DFT results

r2SCAN gives Ca on Al's site next to a vacancy of Al in wurtzite AlN (P63mc) (net spin 1 μB at charge -1 and 2 μB at charge -2, in a metastable form at charge -2) (remark: the spin is unsure; a lower electronic state was found; the pair isn't bound at some charges; from an extrapolated curve; such barriers missed their lab check, and real ones can be far lower) a classical electron-capture energy barrier from the crossing of the configuration-coordinate curves, initial charge -1 of 0.01 eV and a classical hole-capture energy barrier from the crossing of the configuration-coordinate curves, initial charge -2 of 1.56 eV.
r2SCAN + Landauer transport predicts that Ni at the Σ19 (331)[1-10] symmetric tilt grain boundary in fcc Cu (substituting for Cu, 0.9 solute atoms per nm²) (remark: this method missed its lab check on pure metals' clean boundaries; the solute hardly binds there; the solute's site lies off the boundary plane; may not be converged) has an impurity-induced excess boundary resistance (resistance × area) of 0.008 fΩ m², a RA of 0.263 fΩ m², a mean probability of electron backscattering at the interface of 23.3 % and a Landauer conductance per unit cross-sectional area of 0.8866 ×10¹⁵ S/m².
rev-vdW-DF2 gives an ordered monolayer of the amine C4H11N (R-NH2 → RNH2*, R = butyl) on clean Ni(111) (molecules packed at 5.5 per nm², 2 to a cell) (remark: this kind of calculation missed its lab check) a monolayer thickness (top atom of the uncoated surface to top atom of the molecules, excluding H) of 6.8 Å.
DD-PBE0 on HSE06 geometries predicts that Si on Hf's site next to Zr on Hf's site in monoclinic HfO2 (P21/c) (charge -1, spin 1/2, about C1 symmetry, nucleus: Hf with 7 O at 2.03 to 2.24 Å, 3.46 Å from the atom with the most spin) (remark: the isotropic part lacks core polarization) has an A_iso(¹⁷⁷Hf) of 15.5 MHz and a dipolar ¹⁷⁷Hf hyperfine coupling constant T (A∥ = a_iso + 2T) of 0.97 MHz.
HSE06 gives Hg on the Si site in beta-Si₃N₄ (P6₃/m) (charge -1, spin 1/2, about Cs symmetry, nucleus: N with 2 Si at 1.66 Å and 1 Hg at 2.07 Å, 3.19 Å from the atom with the most spin) a ¹⁴N principal hyperfine coupling constant (smallest in magnitude) of 8.61 MHz, an intermediate-magnitude principal value of the ¹⁴N hyperfine tensor of 8.76 MHz, a largest-magnitude principal value of the ¹⁴N hyperfine tensor of 24.3 MHz and a core contribution to A_iso(¹⁴N) of -4.88 MHz.
PBEsol predicts that the band of the wag of SH2 bonded to Zn (mixed with the rock of SH2 bonded to Zn; the lower in wavenumber of 2 such; one mode per cell) at the reacting site after the step S-H* + HfCl4 → S-HfCl3* + HCl on zinc-blende ZnS(110), with one H2S for each top Zn, a third of them split into SH and H (1.2 nm² cell) (remark: the product may have lower forms) has a vibrational frequency in the harmonic approximation of 468 cm⁻¹.
PBEsol on rescaled r2SCAN geometries gives a free-standing 1.24 nm thick (111) film of TiSi2 (Fddd) (with a the shortest axis and c the longest, 20 atomic layers, both faces Si-terminated and cut 0.28 Å above the next Si layer, with 4.4 N atoms/nm² adsorbed in an ordered layer on the top face, 300 K, current along [10-1]) (remark: not checked against measurements) a ballistic conductance per unit width at E − EF = -0.2 eV of 6.10 G₀/nm, a ballistic conductance per unit width at E − EF = -0.1 eV of 6.20 G₀/nm, a ballistic conductance per unit width at E − EF = +0.1 eV of 5.04 G₀/nm and a ballistic conductance per unit width at E − EF = +0.2 eV of 4.56 G₀/nm.
r2SCAN predicts that a Zn atom (bonded to 4 O; 3.62 Å from the defect) at an O vacancy (charge +2; the missing O was bonded to 1 Ga and 3 Zn; nearest metals Zn at 1.7 Å, Zn at 2.4 Å, Ga at 2.4 Å, Zn at 3.0 Å and Ga at 3.3 Å) in non-crystalline In–Ga–Zn oxide with [In]:[Ga]:[Zn] = 1:1:2 (remark: not checked against measurements; a learned potential made the glass; includes a lasting rearrangement of the glass; without the cell's charged background, about 0.2 eV higher per unit of positive charge; with the core hole its sign may differ) has a Zn 1s binding energy shift without final-state effects, relative to the Zn average in the defect-free film of 0.06 eV and a defect-induced initial-state shift in the Zn 1s binding energy of the same atom of -0.08 eV.
B3LYP-D4/C-PCM predicts that the intermediate in the aqueous cleavage of the Ge-O bond of Ge(GeH3)3-OGeH3 (a cluster model of germanium's native oxide) by HF2⁻ (3 further explicit waters, etchant at 1 mol/L, associative path; at this point: adduct) has a r(Ge–O_leaving) of 1.970 Å, a Ge-F bond length (entering group) of 2.373 Å and an angle between the newly bound group and the leaving group at the reaction center of 178 °.
r2SCAN predicts that an O atom (bonded to 1 In and 3 Zn; 3.72 Å from the defect) at interstitial H (charge +1; as a hydroxyl; nearest metals Zn at 2.4 Å, Ga at 2.7 Å, Zn at 2.8 Å, Ga at 2.8 Å and Zn at 2.9 Å) in low-density amorphous InGaZnO₄ (5.53 g/cm³) (remark: such values missed their lab check; a learned potential made the glass; the sign means little, as η is near 1) has a C_Q (e²qQ/h) of ¹⁷O of 3.03 MHz and an EFG asymmetry parameter η of 0.90.
r2SCAN predicts that a defect pair of an O vacancy defect and Mg on the Si site in α-quartz SiO₂ (P3₂21) (total spin moment of 0 μB in the +2 charge state and 1 μB in the +1 charge state, with a metastable structure in the +1 charge state) (remark: it has rearranged away from the named sites; an unsure charge correction; such energies were too low in their lab check) has a photon energy of vertical emission on electron capture at charge +2, if radiative of 1.56 eV and a vertical absorption energy for exciting a valence band electron to the defect at charge +2 of 5.05 eV.
r2SCAN predicts that holmium-doped HfO₂ in the polar Pca2_1 phase, Ho on 12.5% of cation sites with compensating V_O on 3.12% of O sites (0 GPa, Hf₂₈Ho₄O₆₂ quasirandom supercell, single configuration, single domain, 1-axis on the long axis, 3-axis on the polarization vector as defined from cubic fluorite) (remark: not checked against measurements) has a piezoelectric stress coefficient e33 of -0.68 C/m², a piezoelectric stress coefficient e31 of -0.61 C/m², a piezoelectric stress coefficient e32 of -1.05 C/m², a piezoelectric stress coefficient e15 of 0.09 C/m² and a piezoelectric stress coefficient e24 of 0.63 C/m².
LDA on r2SCAN+rVV10 geometries predicts that (001)-oriented polar orthorhombic ZrO₂ (space group Pca2_1) between short-circuited (110)-oriented molybdenum electrodes (8 cation monolayers, bcc Mo strained onto the film, atomically abrupt single-domain film, P referred to the centrosymmetric cubic fluorite structure, at the upper interface 1/2 O removed and 1/2 F added per outermost cation, P pointing to the upper interface) (remark: the same calculation in HSE06 missed its lab check) has an EC − EF at the interface that the polarisation points away from of 1.18 eV, an n-type Schottky barrier with polarisation pointing towards the interface of 1.33 eV, a Φp (P pointing away from the interface) of 2.62 eV and an EF − EV at the interface that the polarisation points towards of 2.47 eV.
RPBE gives NbN (Fm-3m) (in shear on (001) along [100], other stresses relaxed) (remark: not checked against measurements; in r2SCAN the structure is unstable, or nearly so, even before it's strained; earlier instabilities weren't tested) a shear strain (engineering) at peak stress of 11.3 %.
HSE06 gives a defect pair of Sc on the Zr site and La on the Zr site in baddeleyite (ZrO₂) (charge -1, spin 1/2, about C1 symmetry, nucleus: Sc with 7 O at 2.03 to 2.66 Å, part of the defect, 2.04 Å from the atom with the most spin) (remark: this charge is never the stable one) a net unpaired spin inside the atomic Voronoi polyhedron of -0.012 electrons, a s-orbital spin population in the atom's PAW sphere of -0.001 electrons, an integrated p spin density inside the atomic PAW sphere of -0.002 electrons and a d-orbital spin population in the atom's PAW sphere of -0.011 electrons.
HSE06 predicts that Hf on Al's site next to interstitial H in θ-Al2O3 (C2/m) (charge +1, spin 1/2, on the Al site with 6 O at a mean 1.93 Å, about Cs symmetry, nucleus: H with 1 O at 1.09 Å and 1 Hf at 2.48 Å, part of the defect and with the most spin) (remark: this charge is never the stable one) has an isotropic ¹H HFCC a_iso of 131 MHz, a ¹H dipolar hyperfine coupling T (A∥ = a_iso + 2T) of 26.5 MHz, a net unpaired spin inside the atomic Voronoi polyhedron of 0.347 electrons, a s-orbital spin population in the atom's PAW sphere of 0.035 electrons and an integrated p spin density inside the atomic PAW sphere of 0.019 electrons.
r2SCAN-D4//ωB97X-D3(BJ) predicts that the gas-phase dissociative ionization e⁻ + Zr(NMe2)3 → Zr(NMe2)2 + NMe2⁺ (rearranged) + 2 e⁻ (remark: not checked against measurements; a ground state's spin is unsure) has a 0 K thermochemical threshold energy of 9.70 eV.
PW6B95-D3(BJ)//ωB97X-D3(BJ) gives the gas-phase abstraction Rh(EtCp)(chd) + F → Rh(cyclo[CH2CHCHCHCHCH])(EtCp) + HF (chd: 1,3-cyclohexadiene) (remark: the same calculation in ωB97M-V missed its lab check on transition metals' reaction enthalpies) an enthalpy of reaction at 298 K of -226.6 kJ mol⁻¹.
r2SCAN predicts that a defect pair of H at an interstitial site and a substitutional S atom in Ge (at the measured lattice, charge +1, C3v symmetry, local vibrational mode: the highest of 3, mainly a stretch of Ge-H) (remark: the cell may be too small) has a vibrational frequency in the harmonic approximation of 2127 cm⁻¹, a vibrational wavenumber in the harmonic approximation using a cell with 64 sites and a single k point of 2112 cm⁻¹ and a harmonic wavenumber with deuterium substituted for the hydrogen atom of the defect of 1514 cm⁻¹.
HSE06 predicts that an O vacancy near the interface of monoclinic-phase HfO₂(001) on an amorphous SiO₂ layer (a-SiO₂ side of interface 1, d = 6.2 Å) (remark: one site in one model; shallow levels aren't counted; includes a wider rearrangement of the stack) has a lowest-formation-energy charge state at the VBM of monoclinic HfO₂ of 2 e and a q_stable (EF at CBM of m-HfO₂) of 0.00 e.
HSE06 gives an O vacancy with added H near the interface of amorphous HfO2 on amorphous In2O3 (0.6 Å into the amorphous In2O3 from interface 1) (remark: one site in one model; includes a wider rearrangement of the stack; a lower structure may be missing; the passivant doesn't stay bonded at the defect; its depth differs with its charge; not checked against measurements) a hydrogen binding energy (positive when bound, relative to the free atom) for a charge-conserving reaction at q = +2 of 1.94 eV, an energy required to remove the H atom to a free atom, with the Fermi level at the VBM of amorphous In₂O₃ of 5.42 eV, a binding energy Eb referenced to an isolated H atom, positive for a bound state, for the Fermi level at the middle of the amorphous In₂O₃ band gap of 4.40 eV and an energy gain on capture of a free H atom (positive if bound), Fermi level at the a-In₂O₃ conduction band minimum of 3.38 eV.
harmonic transition-state theory on RPBE//rev-vdW-DF2 predicts that the reaction HBr* → Br* + H* on Mo(321) precovered with 7.2 Br per nm² (1.11 nm² cell) (remark: the saddle is mainly another motion than the bond's breaking) has a log10 of the reverse rate constant in s⁻¹ at 300 °C, per site at unit coverages of -4.6.
harmonic transition-state theory on optB88-vdW//rev-vdW-DF2 predicts that the reaction Al(CH₃CH(CH₂)CH₃)2Br* → Al(CH₃CH(CH₂)CH₃)2* + Br* on Al-terminated D023-ZrAl₃(110) (remark: the same calculation in rev-vdW-DF2 missed its lab check on barriers; a lower path, on which other bonds change too, may exist) has a log10 kf(200 °C) in s⁻¹ of 10.7, a log10 kf(300 °C) in s⁻¹ of 11.0, a log10 kf(400 °C) in s⁻¹ of 11.2, a log10 of the reverse rate constant in s⁻¹ at 300 °C, per site at unit coverages of 9.3 and a log10 γ at 300 °C, γ = reaction probability per gas-surface collision of 0.0.
detailed balance with unit sticking on rev-vdW-DF2 gives SiClI3 adsorbed on Co/Si-terminated CoSi2(110) (remark: this method missed its lab check on binding energies) a desorption rate constant at 200 °C, log10(k/s⁻¹) of 5.7, a desorption rate constant at 300 °C, log10(k/s⁻¹) of 7.6 and a desorption rate constant at 400 °C, log10(k/s⁻¹) of 9.0.
r2SCAN predicts that a Zn atom (bonded to 4 O; 3.93 Å from the defect) at an O vacancy holding one H (charge +1; as H on metal; the missing O was bonded to 3 Ga; nearest metals Ga at 1.6 Å, Ga at 2.7 Å, Ga at 3.2 Å, Ga at 3.4 Å and Zn at 3.4 Å) in amorphous Ga-Zn oxide (Ga:Zn = 2:1) (remark: not checked against measurements; a learned potential made the glass; without the cell's charged background, about 0.2 eV higher per unit of positive charge; with the core hole its sign may differ) has a Zn 1s binding energy shift without final-state effects, relative to the Zn average in the defect-free film of -0.18 eV and a defect-induced initial-state shift in the Zn 1s binding energy of the same atom of -0.01 eV.
r2SCAN+rVV10 predicts that a short-circuited capacitor of tetragonal P4mm BaTiO₃ (001) between a SrO-terminated SrRuO₃(001) bottom electrode and a SrO-terminated SrMoO₃(001) top electrode (17 cation planes thick, ending in TiO2, cubic perovskite SrRuO3 and cubic perovskite SrMoO3 strained to fit the film, abrupt single-domain model, polarized away from the top interface, reached by spontaneous reversal from the opposite polarity, at the interface that the polarization points away from) (remark: not checked against measurements) has a N_contacts/A for Ti(film)–Sr(electrode) of 25.4 per nm², a minimum Ti(film)–Sr(electrode) interatomic distance d_min of 3.37 Å, an average Ti–Sr contact length (Ti in the film, Sr in the electrode) of 3.37 Å, a N_contacts/A for Ba(film)–Sr(electrode) of 6.4 per nm², a minimum Ba(film)–Sr(electrode) interatomic distance d_min of 3.87 Å and an average Ba–Sr contact length (Ba in the film, Sr in the electrode) of 3.87 Å.
harmonic transition-state theory on rev-vdW-DF2 gives H loss from SiH₃N(CH₃)₂* to give SiH₂N(CH₃)₂* and H* on the Si-terminated (110) facet of Mo₃Si already carrying 8.9 Cl adatoms per nm² (surface cell area 1.35 nm²) (remark: this method missed its lab check on clean surfaces' barriers; the layer rearranges into a higher form than its reference, and a lower one may exist; may be too fast, as any rise to the separated fragments isn't counted) a log10 kf(200 °C) in s⁻¹ of -5.7, a log10 kf(300 °C) in s⁻¹ of -2.8, a log10 kf(400 °C) in s⁻¹ of -0.8 and a log₁₀ of the reaction probability per gas-surface collision at 300 °C, without blocking by the layer of -15.6.
r2SCAN ΔSCF predicts that an O atom (neighbours Zn at 1.96 Å (which has 4 O), Zn at 1.98 Å (4 O), In at 2.09 Å (5 O), In at 2.28 Å (6 O)) in amorphous In-Zn oxide (In:Zn = 1:1) (defect-free, quenched sample 7) (remark: not checked against measurements; a learned potential made the glass) has a XPS chemical shift ΔEb of the O 1s level relative to its mean in the defect-free film of 0.41 eV.
HSE06 predicts that Sc on Ga's site next to interstitial F in wurtzite GaN (P63mc) (net spin 1 μB at charge 0 and 0 μB at charge -1) (remark: one charge is never the lowest (negative U); such energies were too low in their lab check) has a photon energy of vertical emission on electron capture at charge 0, if radiative of 0.67 eV and a vertical absorption energy for exciting a valence band electron to the defect at charge 0 of 2.54 eV.
r2SCAN gives a Zn atom (bonded to 4 O; 2.24 Å from the defect) at interstitial H (charge -1; as a hydroxyl; nearest metals Zn at 2.2 Å, In at 2.3 Å, In at 2.6 Å, In at 2.8 Å and In at 3.4 Å) in amorphous In-Zn mixed oxide with a molar In-to-Zn ratio of 5:1 (remark: such values missed their lab check; a learned potential made the glass; it may ionize in a larger cell; metals trap two of the electrons, and in HSE06 such forms are almost never as stable as charge +1) a nuclear quadrupole coupling constant C_Q of ⁶⁷Zn of -21.1 MHz and an EFG asymmetry parameter η of 0.54.
rev-vdW-DF2 predicts that the reaction Rh(EtCp)(chd)* → Rh(cyclo[C(CHCH3)CHCHCHCH])(chd)* + H* on Rh(111) precovered with 5.7 NH per nm² (1.57 nm² cell, chd: 1,3-cyclohexadiene) (remark: this method missed its lab check on clean surfaces' barriers; the barrier may be too high, as the path starts above the reactants' lowest state; it binds differently on the clean surface) has a change in transition-state energy from the clean surface, with both energies relative to the gas of 1.38 eV.
TASK gives interstitial H near the interface of amorphous HfO2 on monolayer WS2 (4.3 Å into the amorphous HfO2 from interface 1, bonded to 1 Hf + 1 O at charge +1, bonded to 2 Hf at charge -1) (remark: one site in one model; one charge is only metastable; the same calculation in HSE06 missed its lab check) a +1/0 transition energy above the valence-band top of single-layer WS₂ of 4.31 eV.